| compound | space group | system | theory | remark | result |
|---|---|---|---|---|---|
| Si | Fd-3m, no. 227 | migration of the As_Si–Va_Si pair, diamond-cubic, -1 charge state, unpaired electrons: 2 | r2SCAN | If the spin changes on the way, to 0 unpaired electrons, the barrier in r2SCAN could be as low as 1.15 eV; If the spin changes on the way, to 0 unpaired electrons, the barrier in HSE06 could be as low as 1.19 eV | migration barrier (in all three dimensions) 1.35 eV; top of the highest hop in which the guest moves 0.94 eV |
| Ca2Ta2O6F | Fd-3m, no. 227 | (331) slab, terminated by 2 O, with O beneath | r2SCAN | - | work function 3.13 eV |
| monoclinic ZrO2 | P2_1/c, no. 14 | Nb at the Zr position | r2SCAN with HSE06 band edges | - | zero phonon line (hole capture at charge 0) 3.78 eV; relaxation energy (hole capture at charge 0) 0.80 eV; mean phonon energy (hole capture at charge 0) 79 meV; lower bound on the Huang Rhys factor (hole capture at charge 0) 10.1; classical barrier to nonradiative capture (hole capture at charge 0) 2.75 eV; emission peak if radiative (hole capture at charge 0) 2.97 eV |
| CeIr2Si2 | I4/mmm | (001) surface, ending in half a plane of Ce over Si | r2SCAN | - | work function 2.46 eV |
| thiospinel Ni2CoS4 | Fd-3m, no. 227 | neutral vacant Ni site, Ni-rich | r2SCAN | - | unrelaxed formation energy 3.12 eV; change of net moment 1.8 μB |
| wurtzite ZnO | - | defect pair of F at the O position and S at the O position | r2SCAN | - | lowest energy found relative to the nearest pair (charge +1, 4.56 Å apart) 0.02 eV |
| LaZn3As3 | Pnma | C on As's site, site 4c at 0.41 0.25 0.38, in the growth that favours it most | r2SCAN with HSE06 band edges | - | formation energy with Fermi level at valence band top (charge 0) 2.54 eV; formation energy with Fermi level at valence band top (charge -1) 2.55 eV |
| Rh0.5Pd0.5Te | P6_3/mmc, no. 194 | random-alloy phase | r2SCAN | - | mixing energy 0.6 meV/atom; interaction parameter 0.005 eV per shared site; density 9.22 g/cm³; volume above Vegard's law 0.3 % |